DFT results

## perovskite-structured SrZrO3, biaxially strained (001) film, ε = 0%, Pnma structure, a_pc ≤ b_pc, single domain, clamped (constant strain), T = 0 K
PBEsol results
remark: not checked against measurements
lowest principal static permittivity: 35.3
middle principal static permittivity: 39.7
highest principal static permittivity: 41.0

## Si3N4(0001) (β phase) covered by NH2 at 6.0 per nm² and NH at 6.0 per nm², etch step (*N)2(*NH)Si(NH2) + HBr(g) → (*N)2(*NH)SiBr + NH3(g) (HBr replacing NH2), 1.50 nm² slab cell
r2SCAN+rVV10 results
remark: this method missed its lab check on barriers; a higher saddle may lie on the way; the saddle covers only a later part of the step; the saddle covers only part of the step
reverse barrier (from the adsorbed products): 1.41 eV